DFT results

Crystal	Space group	Case	Functional	Result
TaNSe	P2<sub>1</sub>/c	uniaxial strain ∥ [010]: +1.6%	DFT (r2SCAN)	N(E) within ~0.4 eV of E<sub>F</sub> 0.109 states/eV per atom
hafnium(IV) silicate	F-43m	-	DFT (r2SCAN)	calculated lowest direct bandgap 5.366 eV